DFT results

| crystal | space group | functional | energy of formation [eV per atom] |
|---|---|---|---|
| Sc₂PSb | P6₃/mmc | HSE | -1.40 |